RuSn₂CaBa₃O₁₀ (#2) by r²SCAN => density 6.53 g cm⁻³, energy relative to competing phases 79 meV/atom, crystal binding energy relative to isolated atoms 5.27 eV atom⁻¹, total density of states (TDOS) at EF 0.12 per eV per atom
YbPtGaAl (Pnma) by r²SCAN => density 10.36 g cm⁻³, energy relative to competing phases 24 meV/atom, crystal binding energy relative to isolated atoms 4.50 eV atom⁻¹, total density of states (TDOS) at EF 0.85 per eV per atom
AgHf₁₆C₁₂S₈ (#10) by r²SCAN => density 9.83 g cm⁻³, energy relative to competing phases 65 meV/atom, crystal binding energy relative to isolated atoms 7.17 eV atom⁻¹, total density of states (TDOS) at EF 0.13 per eV per atom
Co3PtN (Pm-3m) by r²SCAN => density 11.76 g cm⁻³, energy relative to competing phases 58 meV/atom, crystal binding energy relative to isolated atoms 4.97 eV atom⁻¹, total density of states (TDOS) at EF 0.86 per eV per atom